Simulation summary

nickel, thin (11-20)-oriented layer, about 8 Å thick, with Pd for the outermost Ni
functional: DFT-LDA
DOS within ~0.2 eV of E_F: 1.966 states/eV per atom
spin polarization ratio near the Fermi energy: -84.39 %
largest single-site spin moment (m_max): 0.829 Bohr magnetons

δ-titanium nitride, (110) face, 7.5 Å film
functional: DFT-LDA
DOS within ~0.2 eV of E_F: 0.489 states/eV per atom

orthorhombic MoW (space group Cmme), (110) face, 5.1 Å film
functional: DFT (PBEsol)
DOS within ~0.2 eV of E_F: 1.048 states/eV per atom

IrPtAu2 (space group P-6m2), (11-20) surface, 8.3 Å film
functional: DFT-LDA
remark: doubtful
DOS within ~0.2 eV of E_F: 1.118 states/eV per atom

orthorhombic TiWO4 (space group Imm2), (100) face, 6.0 Å film
functional: DFT (PBE)
DOS within ~0.2 eV of E_F: 0.378 states/eV per atom
spin polarization ratio near the Fermi energy: 9.39 %
largest single-site spin moment (m_max): 0.736 Bohr magnetons

IrPtSi2, (100) film, about 7 Å thick (on the ordered crystal's own axes)
functional: optB88-vdW
DOS within ~0.2 eV of E_F: 0.532 states/eV per atom

tetragonal Au4V (space group I4/m), (110) face, 9.0 Å film
functional: DFT (PBEsol)
DOS within ~0.2 eV of E_F: 0.905 states/eV per atom
spin polarization ratio near the Fermi energy: 56.73 %
largest single-site spin moment (m_max): 1.917 Bohr magnetons

θ-CuGa2 (space group P4/mmm), (001) surface, 11.5 Å film
functional: PW91
DOS within ~0.2 eV of E_F: 0.394 states/eV per atom